Simulation summary

r²SCAN + spin-orbit coupling gives RhFe3Nb2 in P6_3/mmc a μ_orb of Nb (spins ∥ c) of -0.012 Bohr magnetons and a μ_orb of Fe (spins ∥ c) of 0.059 Bohr magnetons.
r²SCAN + spin-orbit coupling gives AlCo2Y in Pmma an Y orbital moment for magnetization along the b axis of -0.016 Bohr magnetons, an Al orbital moment for magnetization along the b axis of -0.002 Bohr magnetons, a local orbital moment on Y for spin quantisation along the a axis of -0.006 Bohr magnetons and a local orbital moment on Al for spin quantisation along the a axis of -0.004 Bohr magnetons.
r²SCAN + spin-orbit coupling gives ScMnRh6 in P4/mmm a μ_orb of Mn (spins ∥ c) of 0.020 Bohr magnetons and a local orbital moment on Mn for spin quantisation along the a axis of 0.017 Bohr magnetons.
r²SCAN + spin-orbit coupling gives VCa2O3 in Immm a V orbital moment for magnetization along [0.07 1 0] of -0.024 Bohr magnetons.
r²SCAN + spin-orbit coupling predicts that Ti8CoCu3 in P4/mmm has a μ_orb of Co (spins ∥ c) of 0.037 Bohr magnetons and a local orbital moment on Co for spin quantisation along the a axis of 0.039 Bohr magnetons.
r²SCAN + spin-orbit coupling predicts that ZrMnSi in Pnma has a μ_orb of Zr (spins ∥ c) of -0.007 Bohr magnetons, a μ_orb of Mn (spins ∥ c) of 0.009 Bohr magnetons and a local orbital moment on Mn for spin quantisation along the a axis of 0.013 Bohr magnetons.
r²SCAN + spin-orbit coupling gives CaFe2Ga in Pmma a μ_orb of Ga (spins ∥ c) of 0.003 Bohr magnetons and a local orbital moment on Ga for spin quantisation along the a axis of -0.004 Bohr magnetons.
r²SCAN + spin-orbit coupling gives TiTaCo2 in P4/mmm a μ_orb of Ti (spins ∥ c) of 0.001 Bohr magnetons, a μ_orb of Ta (spins ∥ c) of -0.060 Bohr magnetons, a local orbital moment on Ti for spin quantisation along the a axis of -0.025 Bohr magnetons and a local orbital moment on Ta for spin quantisation along the a axis of -0.076 Bohr magnetons.
r²SCAN + spin-orbit coupling predicts that Pd9Cr2Mo in P4/mmm has a μ_orb of Mo (spins ∥ c) of -0.017 Bohr magnetons, a μ_orb of Cr (spins ∥ c) of 0.014 Bohr magnetons, a local orbital moment on Mo for spin quantisation along the a axis of -0.008 Bohr magnetons and a local orbital moment on Cr for spin quantisation along the a axis of 0.013 Bohr magnetons.
r²SCAN + spin-orbit coupling predicts that FeAsO4 in Pmn2_1 has a μ_orb of Fe (spins ∥ c) of 0.016 Bohr magnetons and a Fe orbital moment for magnetization along the b axis of 0.015 Bohr magnetons.
r²SCAN + spin-orbit coupling gives CuAu-I-type PtMn a μ_orb of Mn (spins ∥ c) of 0.026 Bohr magnetons and a Mn orbital magnetic moment (spin quantization axis along [110]) of 0.020 Bohr magnetons.
r²SCAN + spin-orbit coupling predicts that CrMg2F6 in P4_2/mnm has a local orbital moment on Cr for spin quantisation along the a axis of -0.016 Bohr magnetons.
r²SCAN + spin-orbit coupling predicts that Cu3Rh4Ge in I4/mmm has a μ_orb of Rh (spins ∥ c) of 0.028 Bohr magnetons and a local orbital moment on Rh for spin quantisation along the a axis of 0.028 Bohr magnetons.
r²SCAN + spin-orbit coupling predicts that KMnScS3 in Cmcm has a Mn orbital moment for magnetization along [0.13 1 0] of 0.007 Bohr magnetons and a μ_orb of Mn (spins ∥ c) of 0.005 Bohr magnetons.
r²SCAN + spin-orbit coupling gives AgCoCaGe in P4/nmm a μ_orb of Co (spins ∥ c) of 0.028 Bohr magnetons and a local orbital moment on Co for spin quantisation along the a axis of 0.029 Bohr magnetons.
r²SCAN + spin-orbit coupling gives MnZn4Se4S in Imm2 a local orbital moment on Mn for spin quantisation along the a axis of 0.011 Bohr magnetons and a μ_orb of Mn (spins ∥ c) of 0.008 Bohr magnetons.